formula  symmetry  system  functional  remark  nuclear quadrupole coupling constant (NQCC) of gallium-69 [MHz]  spin-up minus spin-down electron count in the atom's Voronoi cell [electrons]
α-GaN  -  (v(Ga)–In(Ga)) defect complex, charge -2, spin 1/2, about Cs symmetry, nucleus: Ga with 4 N at 1.93 to 1.96 Å, 3.02 Å from the atom with the most spin  r2SCAN on HSE06 geometries  -  -5.08  -0.003
monoclinic Ga₂O₃  -  (C(O)–Be(Ga)) defect complex, charge 0, spin 1/2, on the Ga site with 4 O at a mean 1.84 Å and the O site with 3 Ga at a mean 1.87 Å, about C1 symmetry, nucleus: Ga with 4 O at 1.81 to 2.01 Å, 2.83 Å from the atom with the most spin  PBEsol on HSE06 geometries  this charge is never the stable one  48.1  0.017
InGaZnO₄  P2/m  point defect Os(Ga), Ga and Zn ordered in rows, charge 0, spin 3/2, about Cs symmetry, nucleus: Ga with 5 O at 1.92 to 2.00 Å, 3.19 Å from the atom with the most spin  PBEsol on HSE06 geometries  -  14.9  -0.004
4H-SiC  P6₃mc  (Si(C)–Ga(Si)) defect complex, 4H polytype, charge 0, spin 1/2, on the hexagonal site of Si and the quasi-cubic site of C, about Cs symmetry, nucleus: Ga with 3 C at 1.95 to 1.96 Å and 1 Si at 2.29 Å, part of the defect, 2.29 Å from the atom with the most spin  r2SCAN on HSE06 geometries  -  47.5  0.148
α-Al₂O₃  -  (La(Al)–Ga(Al)) defect complex, charge +2, spin 1, about C1 symmetry, nucleus: Ga with 5 O at 1.82 to 2.13 Å, part of the defect, 2.37 Å from the atom with the most spin  r2SCAN on HSE06 geometries  -  28.8  -0.004